DFT results

| Crystal | Space group | Case | measured | Theory | Remark | Result |
|---|---|---|---|---|---|---|
| tetragonal Ti-Pt-In-Bi compound Ti2Pt2InBi | I-42d, no. 122 | - | - | r2SCAN+SOC | doubtful: it includes the strain energy of another functional's geometry | ΔEf -0.70 eV/atom |
| coesite (silica) | - | point defect Li_{Si} (site 1 of 2), substituted fraction x = 1/8 | undoped SiO2 (phase not stated): band gap = 9.0 eV (300 K) | PBEsol | - | calculated widest band gap in the vicinity of the Fermi level 4.426 eV; calculated electronic gap between occupied and empty levels 0.238 eV |
| tetragonal hafnium germanate (HfGeO4) | I4_1/amd, no. 141 | point defect Si_{Ge}, substituted fraction x = 1/8 | - | HSE06 | - | calculated widest band gap in the vicinity of the Fermi level 6.383 eV; calculated electronic gap between occupied and empty levels 6.383 eV |
| orthorhombic tungsten vanadium sulfide WVS4 | Pmma, no. 51 | two-dimensional (2D) nanosheet, N = 2 layers | - | r2SCAN+D3(BJ) | - | E_vac − EF 6.00 eV |
| MgMo2O5 | Cmcm | - | - | HSE06 | doubtful: the cell's symmetry or starting geometry may have kept it from a lower structure | density of states N(E) averaged over approximately EF ± 0.4 eV 0.327 states/eV per atom |
| Sn2Ge3 | I41 | - | - | HSEsol | - | density of states N(E) averaged over approximately EF ± 0.4 eV 0.028 states/eV per atom |
| MgZn7O8 | R3m | Co substituting for Zn (site 4 of 7), 1 in 21 | - | r2SCAN+rVV10 | - | ΔE_sub 1.17 eV |
| orthorhombic Ca-Rh-Zn compound CaRhZn | Pnma, no. 62 | - | - | PBEsol | - | Debye temperature from elastic constants 276.8 K |